[r2SCAN+D3(BJ)] monoclinic ordered Ga₀.₅Al₀.₅BP₂ [Cm], neutral missing B atom (v_B) (site 1 of 2), 32-atom cell, chemical potentials of the pure elements: E_form = 3.43 eV
[DFT (PBEsol)] cubic CaAu₂In [Fm-3m], neutral antisite Ca on the Au sublattice (Ca_Au), 32-atom cell, chemical potentials of the pure elements (remark: doubtful): E_form = 0.41 eV